Simulation summary

According to the study of a defect in DD-RSH-CAM (with r²SCAN's lattice and size correction), interstitial Mg in Zn5Al2S8 [I-4m2] has a defect's donor level by DD-RSH-CAM, below the conduction-band bottom of 0.59 eV and a defect's deepest level by DD-RSH-CAM, from the nearer band edge of 0.59 eV.